Calculations on NaIn2SbTe2 (I-4m2) with CAM-B3LYP yield a theoretical E$_g$ of 3.2 eV.